First-principles data

formula, case, theory, remark, estimated outward translational energy of the desorbed Si atom after a recoil of 14.1 eV [eV], estimated outward translational energy of the desorbed Si atom after a recoil of 14.93 eV [eV], estimated outward translational energy of the desorbed Si atom after a recoil of 16 eV [eV]
"Si(111), with one Cl on each top Si atom", "recoil ejection of Si from the surface, kick along the outward normal to the Si atom, which has 4 Si-Si bonds to the surface and lies 2.83 Å below the highest atom, 1.15 nm² cell at 0 K", r2SCAN molecular dynamics, not checked against measurements, 0.47, 1.14, 2.18